Simulation summary

compound	space group	system	functional	result
GdScO3	Pnma	-2% uniaxial strain along [001]	HSE06	maximum local spin moment 6.926 Bohr magnetons; E_strained − E_unstrained 3.591 meV per atom; applied uniaxial stress (σ > 0 for tension) -4.514 GPa
hexagonal MoVTe4	P-6m2	[1-100] axis strained uniaxially by -3%	HSE06	maximum local spin moment 1.431 Bohr magnetons